## (101)-oriented α-cristobalite SiO2 with 4.9 single surface silanol groups per square nanometer, etch step (*O)3HfF + HCl(g) → (*O)2HfClF···*OH (HCl adding across the Hf-O back bond; Hf in place of the reacting Si atom), lateral cell size: 1.63 nm²
r2SCAN+rVV10 results
ZPE correction to E_TS (referenced to the separated reactants): 0.02 eV
change in zero-point energy from the separated reactants to the product: 0.15 eV

## Si36N22C28H54 model of a-SiCN:H at 39 at% H, reaction Si-N + H2S → Si-SH + H-N of one molecule with one Si-N bond, at one 1.77 Å bond chosen for its low-energy transition state, attacked Si coordinated by 2 N and 2 C, leaving N by 1 H and 2 Si at 116° and 118° to that bond
r2SCAN+rVV10 results
remark: the glass is a bond-switching model; the highest of 2 saddles; the attacked bond doesn't fully break; a higher saddle may lie on the way
zero-point vibrational energy (ZPVE) correction to the saddle-point energy relative to the free molecule and the gas-free glass: 0.13 eV